HSE06 on r2SCAN geometries run on InGaZnO₄ (amorphous, quench rate = 3 K/ps), O atom (bonded to 1 In, 1 Ga and 1 Zn at 1.85 to 2.08 Å), defect-free, quenched sample 7 (remark: such values missed their lab check; a learned potential made the glass) finished: oxygen-17 quadrupolar coupling C_Q = 3.92 MHz
scalar-relativistic CCSD(T) run on titanium–iridium neutral-atom pair in isolation, lowest electronic state found, relative to the separate atoms (remark: not checked against measurements; lacks spin-orbit coupling, which matters here) finished: V(r = 1.6 Å) = -0.722 eV, V(r = 1.8 Å) = -4.238 eV
PBEsol on r2SCAN geometries run on interstitial Co in a-SiN:H with 20 at.% H, Fermi level at mid-gap (remark: not checked against measurements; the glass is a bond-switching model; no lower charge was tried; this method may prefer other sites) finished: most stable charge state = -1 e
rev-vdW-DF2//r2SCAN+rVV10 run on HF adsorbed at 3.4 nm⁻² on hydroxylated bixbyite In₂O₃(111) bearing 3.4 bridge-bonded OH per nm², removal of one surface atom as H2O(g), 1.78 nm² cell (remark: not checked against measurements; a rebuilt layer, which a real surface needn't reach; an upper bound) finished: removal energy of the most easily removed site found, with surface species providing any ligands = 1.27 eV
r2SCAN run on C1 Nb1 (No. 225), (211) cleavage, a cut that shares one atomic plane's atoms between the two sides, with C outermost on one side and Nb on the other (remark: r2SCAN probably overstates the clean faces' magnetism; this cut was chosen for its relaxed work, and a flat one may break fewer bonds) finished: rigid decohesion energy at an opening of 1.4 Å = 5.817 J m⁻², rigid decohesion energy at an opening of 1.9 Å = 6.988 J m⁻², rigid decohesion energy at an opening of 2.6 Å = 7.787 J m⁻², rigid decohesion energy at an opening of 3.6 Å = 8.177 J m⁻², energy per unit area to pull the two halves far apart without relaxation = 8.344 J m⁻²
ωB97X-D3(BJ) run on gaseous PdI2⁺, doublet, rearranged, cation of: palladium diiodide finished: minimum internuclear distance r_min(Pd–I) = 2.625 angstrom, I–Pd–I angle = 61 °
rev-vdW-DF2 run on solid Hf(acac)3(OiPr), molecular crystal, space group Pna21, 4 formula units per primitive cell, hypothetical packing copied from the Zr analogue (remark: this method missed its lab check on differences between like compounds; this functional's sublimation energies depend on the pseudopotentials) finished: static sublimation energy without vibrational contributions = 149.9 kJ mol⁻¹, ΔH_sub(298 K) estimated as ΔE_static − 2RT = 145.0 kJ mol⁻¹, cohesive energy of the crystal relative to unrelaxed molecules = 165.0 kJ mol⁻¹, energy of the gas-phase optimised molecule relative to the isolated molecule in its crystal conformation = -15.1 kJ mol⁻¹
rev-vdW-DF2//r2SCAN+rVV10 run on hexafluoroacetylacetone (enol) adsorbed on hydroxylated bixbyite Y2O3(111), with 3.1 bridging OH per nm², coverage 0.52 per nm², reacted: split into C5HO2F6 (on Y) and H (on O), 1 O-H bond opened (remark: not checked against measurements; other products may be lower) finished: reaction energy for chemisorption from the gas, with reaction at the surface (negative = exothermic) = -2.66 eV
optB88-vdW//r2SCAN+rVV10 run on amorphous HfO2 with 6.7 OH per nm², HfI4 adsorbed on a full inhibitor layer of trimethoxy(propyl)silane (bound by Si(nPr)(OMe)3 + H* → SiC5H13O2* + CH4O; 2.5 per nm²), 1.19 nm² cell (remark: not checked against measurements; one patch of a glass that a learned potential made) finished: molecular ΔE_ads (negative for binding) = -0.74 eV
r2SCAN-D4//ωB97X-D3(BJ) run on the gas-phase dissociation BiF → Bi + F (remark: not checked against measurements) finished: 0 K bond dissociation energy = 3.98 eV
LAK ΔSCF on r2SCAN geometries run on amorphous oxide with a metal composition of In:Ga:Zn = 3:2:1, hydroxyl's O at interstitial H (charge +1) (remark: a learned potential made the glass; without the cell's charged background, about 0.2 eV higher per unit of positive charge; some sites include a lasting rearrangement of the glass) finished: mean O 1s core-level binding-energy shift over 8 sites (relative to the O mean in the defect-free film) = 1.52 eV, O 1s core-level binding energy shift relative to the O average in the defect-free film (minimum over 8 sites) = 1.26 eV, ΔBE(O 1s) relative to the O mean in the defect-free film (max of 8 sites) = 2.06 eV
r2SCAN run on 4H-SiC, selenium substitutional on carbon (Se_{C}), on the hexagonal site of C, net spin 1 μB at charge +1 and 0 μB at charge 0 (remark: such values missed their lab check) finished: structural relaxation energy of the q = +1 state from the atomic positions of the q = 0 state = 0.48 eV, SHR in charge state +1, from the geometry of charge state 0 = 8.9, effective harmonic phonon energy of the q = +1 potential energy curve in the +1/0 configuration coordinate diagram = 48 meV, structural relaxation energy of the q = 0 state from the atomic positions of the q = +1 state = 0.29 eV, SHR in charge state 0, from the geometry of charge state +1 = 5.0, effective harmonic phonon energy of the q = 0 potential energy curve in the +1/0 configuration coordinate diagram = 46 meV